Calculations on the (101̄4) face of rhombohedral hafnium tantalum carbide HfTaC₂ (space group #166) with r2SCAN (remark: on (10−14), next to C and Hf) yield a DFT-r2SCAN reaction barrier for H₂ dissociation starting from the free molecule and clean surface of 0.45 eV, a dissociation barrier of adsorbed H₂ (r2SCAN) of 0.64 eV, a r2SCAN saddle-point energy for H₂ dissociation of 0.45 eV and a r2SCAN energy of H₂ fragments coadsorbed on neighboring sites of 0.26 eV.
With the study of a molecule's splitting in DFT (r²SCAN, on a path from the gas that only a learned potential relaxed), we obtain for the (331) face of orthorhombic intermetallic Pt₈Cu₇In₃ (space group #65) (remark: on (331)) a DFT-r2SCAN reaction barrier for H₂ dissociation starting from the free molecule and clean surface of 0 eV.
Calculations on the (103) face of tetragonal yttrium bismuth oxide Y₂BiO₂ (space group #139) with r2SCAN (remark: on (103), next to O and Y) yield a DFT-r2SCAN reaction barrier for H₂ dissociation starting from the free molecule and clean surface of 0.72 eV, a dissociation barrier of adsorbed H₂ (r2SCAN) of 0.83 eV, a r2SCAN saddle-point energy for H₂ dissociation of 0.72 eV and a r2SCAN energy of H₂ fragments coadsorbed on neighboring sites of 0.37 eV.
With r2SCAN, we obtain for the (001) face of triclinic titanium nickel copper hydride TiNi₁₅Cu₁₄H₁₆ (space group #1) (remark: on the TiNi4H5 side of (001), nearest to Ni) a DFT-r2SCAN reaction barrier for H₂ dissociation starting from the free molecule and clean surface of 0.11 eV.
With r2SCAN, we obtain for the (001) face of tetragonal nickel platinum aluminum germanide Ni₂PtAl₂Ge (space group #123) (remark: on (001), nearest to Ni) a DFT-r2SCAN reaction barrier for H₂ dissociation starting from the free molecule and clean surface of 0.64 eV, a r2SCAN saddle-point energy for H₂ dissociation of 0.57 eV and a r2SCAN energy of H₂ fragments coadsorbed on neighboring sites of 0.18 eV.
Calculations on the (110) face of tetragonal barium titanium antimonide BaTiSb₂ (space group #122) with r2SCAN (remark: on (110), next to Ba and Ti) yield a DFT-r2SCAN reaction barrier for H₂ dissociation starting from the free molecule and clean surface of 0.25 eV and a r2SCAN energy of H₂ fragments coadsorbed on neighboring sites of -0.23 eV.
With r2SCAN, we obtain for the (110) surface of RuSbAs (space group Pmn21) (remark: on (110), with the saddle 0.52 eV below the gas) a DFT-r2SCAN reaction barrier for H₂ dissociation starting from the free molecule and clean surface of 0 eV.
With r2SCAN, we obtain for the (0001) face of trigonal Zr₅Hg₄C₂N₂ (space group #156) (remark: on the first side of (0001), next to Hg) a DFT-r2SCAN reaction barrier for H₂ dissociation starting from the free molecule and clean surface of 1.63 eV, a r2SCAN energy of H₂ fragments coadsorbed on neighboring sites of 1.20 eV and a r2SCAN saddle-point energy for H₂ dissociation of 1.63 eV.
With r2SCAN, we obtain for the (011̄8) face of rhombohedral intermetallic Y₂NiBi₂ (space group #160) (remark: on the second side of (01−18), with the saddle 0.79 eV below the gas) a DFT-r2SCAN reaction barrier for H₂ dissociation starting from the free molecule and clean surface of 0 eV.
Calculations on the (011̄2) face of trigonal BaZnO₂ (barium zincate) (space group #152) with r2SCAN (remark: on (01−12), next to Ba and O) yield a DFT-r2SCAN reaction barrier for H₂ dissociation starting from the free molecule and clean surface of 0.17 eV, a dissociation barrier of adsorbed H₂ (r2SCAN) of 0.29 eV and a r2SCAN saddle-point energy for H₂ dissociation of 0.17 eV.
With r2SCAN, we obtain for the (010) face of orthorhombic Zr₂GaSi₂Sb (space group #63) (remark: on (010), next to Sb) a DFT-r2SCAN reaction barrier for H₂ dissociation starting from the free molecule and clean surface of 1.16 eV, a r2SCAN saddle-point energy for H₂ dissociation of 1.16 eV and a r2SCAN energy of H₂ fragments coadsorbed on neighboring sites of 0.22 eV.
With the study of a molecule's splitting in DFT (r²SCAN, on a path from the gas that only a learned potential relaxed), we obtain for the (211) surface of Re3As7 (space group Im-3m) (remark: on (211)) a DFT-r2SCAN reaction barrier for H₂ dissociation starting from the free molecule and clean surface of 0 eV.